Simulation summary

crystal	symmetry	measured	functional	result
Cs<sub>3</sub>Co<sub>2</sub>F<sub>9</sub>	C2/c	-	r2SCAN+U	mean atomic volume 18 Å^3/atom
Mn5Co	Cmmm	-	r2SCAN	shear elastic modulus 63 GPa; Young's modulus E 155 GPa
LiBiGe3Te5	R3m	-	r2SCAN+D4	ΔH<sub>f</sub> -0.2 eV per atom
L12 FePt<sub>3</sub>	Pm-3m	FePt3 (disordered fcc, Fm-3m): saturation moment per atom = 1 μB (disordered by cold working, low temperature)	r2SCAN	net spin moment 0.0 μB/atom